Computed values

MgZnS2 (Pmc21) was studied in DFT (r2SCAN) (remark: without LO-TO splitting), where its highest zone-center phonon frequency equals 356 cm-1.